Crystal; Space group; System; Functional; Remark; ΔH_sol at saturation [eV]; Volume change of the host lattice [Å³ per solute atom]
Ni₃Si; Pm-3m; dilute limit of Ga doping; r2SCAN; it replaces Si; 0.01; 2.5
beta-brass (ZnCu); -; dilute limit of Si doping; r2SCAN; it replaces Zn; 0.37; -0.8